Computed values

We ran r2SCAN+rVV10 on the reaction MoCl4* + H2 → MoHCl3* + HCl on β-Si3N4(0001) with 6.0 OH and 6.0 NH per nm², carrying the product of O-H* + MoCl5 → O-MoCl4* + HCl (1.50 nm² periodic slab model) (remark: the precursor's own reaction is doubtful; the slab has a lower form) and found that its length of the new Mo-H bond in the product is 1.67 Å.